DFT results

formula & space group & system & measured & theory & remark & computed band gap [eV] \\
\hline
Al$_2$TaNbO$_8$ & Immm & - & - & SG4 & - & 1.59 \\
MgSn3 & Pm-3m & - & - & r2SCAN & - & 0.00 \\
Ga$_2$NP & R3m & - & - & r²SCAN+SOC & - & 0.00 \\
GaAl$_5$SbAs$_5$ & P3m1 & - & - & evGW0@r²SCAN & - & 1.41 \\
Ba3CoN2O & P4/mmm & - & - & HSE06 & doubtful & 1.16 \\
Pd$_3$Au & Cmmm & - & - & PBEsol & - & 0.00 \\
ordered Mg$_{0.6}$Zn$_{0.3}$Cd$_{0.1}$ & Cm & - & - & HSEsol & - & 0.00 \\
Sr$_2$CaSbBrCl$_2$ & P4/mmm & - & - & LDA & - & 1.40 \\
orthorhombic antimony(III) selenide & - & +2% strain along [001], no Poisson relaxation & unstrained Sb2Se3 (orthorhombic, Pnma): band gap = 1.2 eV & B3PW91 & - & 1.96 \\
GeSi$_2$ & P3m1 & - & - & HSE06 & - & 1.12 \\
Mg$_3$Hf$_2$TiIr$_3$Al$_3$ & Imm2 & (001) in-plane biaxial strain of +1.5% & - & HSE06 & - & 1.46 \\
ordered Cd$_{0.5}$Mg$_{0.5}$S & Pmn2$_1$ & - & - & r²SCANh & - & 3.07 \\